DFT results

SevenNet-l3i5 (machine-learned potential) gives cubic perovskite SrNbO3 [Pm-3m, cubic] a bulk modulus of 169 GPa.

HSE06@PBE gives Cd1 Cl4 Sn1 [C2/m, monoclinic] a calculated smallest direct gap of 4.170 eV.

SevenNet-0 (machine-learned potential) predicts that Hg1 Se1 Te1 Zn1 [R3m, rhombohedral] (remark: without LO-TO splitting) has a top optical phonon of 168 cm-1.

GFN1-xTB (tight binding) gives Co1 Ge1 Ni3 Si3 [Pm, monoclinic] (remark: doubtful: it relaxed to a cell whose proportions differ from the given one's by over 8%; without LO-TO splitting) a top optical phonon of 346 cm-1.

DFT (PBE) predicts that AgInAsCl [I212121] (+2% biaxial strain in the (001) plane) has a calculated smallest direct gap of 0.433 eV.

rigid-ion Morse (force field) predicts that Ba2TiSnO6 [P4/mmm] (+2% biaxial strain in the (100) plane, other dimensions held) has an energy relative to the unstrained cell of 12.14 meV/atom and a mean in-plane stress, positive in tension of 6.894 GPa.

DFT (PBEsol) gives Hf1 O6 Pb2 Zr1 [R3m, rhombohedral] (ε_[11-20] = +1%, uniaxial) a mean transverse strain of -0.311 %.

DFT (PBE) gives a freestanding sheet of platinum(IV) selenide (under an in-plane biaxial strain of -2%) a lowest optical phonon at the zone centre (negative if imaginary) of 172.2 cm⁻¹.

BLYP gives Cs2NaSbCl6 [P4/mmm] (P4/mmm order with 33% unlike pairs) a calculated band gap of 0.66 eV.

PBE+D3 predicts that monoclinic indium digermanate (under an applied pressure of 12 GPa) has a mean electron mass of 0.25 m_e.

PET-OMat-S (machine-learned potential) gives MnCo3Ni [R3m] (at 6 GPa) a volume of 10.1 Å³/atom.

DFT (PBE) predicts that Ga2 In2 Se1 Te3 [Fmm2, orthorhombic] (under an applied pressure of 1.5 GPa) has a volume of 28.5 Å³/atom.

DFT (PBEsol) predicts that Ag1 Cl6 Cs2 Ga1 [P4/mmm, tetragonal] has a density of states within about 0.2 eV of the Fermi level of 0.111 states/eV per atom.

GFN1-xTB (tight binding) predicts that Nb1 S4 W1 [Cm, monoclinic] (ε_[010] = -3%, uniaxial) has a volume of 16.0 Å³/atom.

r2SCAN meta-GGA predicts that Nb3VC3Si [P3m1] (-3% uniaxial strain along [1-100]) has a volume of 11.9 Å³/atom.

HSE06@PBE gives ordered MgS0.5Te0.5 [R3m, rhombohedral] a calculated smallest direct gap of 2.228 eV.

DFT (PBEsol) gives NbVO4 [Pmn21] (+1.5% uniaxial strain along [010]) a net moment of 0.32 μB/atom.

GW (G₀W₀@PBE) predicts that C1 O4 Si1 [Cmmm, orthorhombic] (under an applied pressure of 4 GPa) has a calculated band gap of 3.88 eV.

DFT (PBEsol) predicts that Rh2 Ta1 V1 [P4/mmm, tetragonal] has a density of 12.73 g/cm³, a mean distance to the nearest neighbour of 2.646 Å, a lattice constant a of 2.785 Å, a lattice constant c of 7.362 Å and a mean distance from the Rh site to its 13 nearest neighbours of 2.778 Å.

DFT (PBEsol) gives ordered Al0.5Ga0.5N [P3m1, trigonal] (remark: without LO-TO splitting) a top optical phonon of 700 cm-1.

DFT (PBEsol) predicts that double perovskite Cs2AgAsBr6 has a bulk modulus of 30 GPa.

DFT (PBEsol) predicts that In6 Te7 [P21/m, monoclinic] (under an applied pressure of 6 GPa) has a lattice constant a of 9.491 Å, a lattice constant b of 4.192 Å, a lattice constant c of 17.70 Å, a density of 7.601 g/cm³, a mean distance to the nearest neighbour of 2.870 Å and a shortest distance from In to its first shell of neighbours of 2.808 Å.

rev-vdW-DF2 gives ordered MoS0.25Te1.75 [P3m1, trigonal] (+2.4% biaxial strain parallel to (0001), zero out-of-plane strain) a mean in-plane stress, positive in tension of 3.639 GPa.

r²SCAN+rVV10 gives BaPbSn2O6 [P4/mmm] (+0.8% uniaxial strain along [110]) an energy relative to the unstrained cell of 0.611 meV/atom and a uniaxial stress, positive in tension of 2.008 GPa.